Computed values

formula; system; functional; remark; change in specific resistance relative to the clean grain boundary [fΩ m²]; RA product [fΩ m²]; mean electron reflectivity [%]; Landauer conductance divided by cross-sectional area [×10¹⁵ S/m²]
W substituting for Si at the (011) twin boundary in C54 TiSi2; 0.88 solute atoms per nm², with a the shortest axis and c the longest; r2SCAN + Landauer transport; "this method missed its lab check on pure metals' clean boundaries; may not be converged"; 0.237; 1.06; 39.4; 0.3706